{"formula": "model 2 of the amorphous HfO₂/amorphous SiO₂ heterostructure", "case": "Hf atom (bonded to 5 O at 1.95 to 2.10 Å; 6.1 Å into the amorphous HfO2 from the interface) in a stack", "xc": "PBEsol ΔSCF on HSE06 geometries", "remark": "atoms' shifts narrowly missed their lab check; one small model of the interface; the frozen core made Hf's shifts 21% too large in test molecules", "Hf 4f XPS peak shift towards higher binding energy from the average position inside the amorphous HfO₂ [eV]": -0.41, "Hf 4f binding-energy shift in the initial-state approximation, referenced to the mean line inside the amorphous HfO₂ layer [eV]": -0.48, "ΔBE(Hf 4f) from final-state screening (vs. a-HfO₂ interior average) [eV]": 0.07}
{"formula": "baddeleyite-type hafnium(IV) oxide", "case": "Al–Al defect pair (AlHf–AlHf), charge 0, atom: Hf with 6 O at 1.98 to 2.24 Å, 3.6 Å from the defect", "xc": "HSE06 ΔSCF on r2SCAN geometries", "remark": "such values missed their lab check, which had only other elements; the frozen core may make Hf's shifts 10 to 20% too large", "Hf 4f core-level shift (CLS) referenced to the ideal bulk crystal [eV]": 0.09}
{"formula": "HfZrO4", "sg": "Pc", "case": "F on O's site next to Ga on Hf's site, polar orthorhombic phase, Hf and Zr in alternate (001) planes, charge 0, on the O site with 2 Hf at 2.04 to 2.13 Å and 1 Zr at 2.17 Å, atom: Hf with 1 F at 2.07 Å and 6 O at 2.09 to 2.23 Å, 2.1 Å from the defect", "xc": "r2SCAN ΔSCF", "remark": "such values missed their lab check, which had only other elements; the frozen core may make Hf's shifts 10 to 20% too large", "Hf 4f core-level shift (CLS) referenced to the ideal bulk crystal [eV]": 0.26, "initial-state component of the hafnium 4f XPS chemical shift, referenced to the defect-free host [eV]": 0.22, "final-state relaxation contribution to the Hf 4f BE shift from the perfect-lattice value [eV]": 0.04}